First-principles data

GGA-PBEsol predicts that Al replacing Co at the Σ = 9 (221)[1$\bar{1}$0] symmetrical tilt grain boundary in C1 (fluorite) CoSi$_{2}$ (boundary loaded with 0.79 solute atoms per nm²) (remark: not checked against measurements) has a segregation energy from the same sort of site in bulk CoSi$_{2}$ (negative if bound) at the most stable site of -0.87 eV.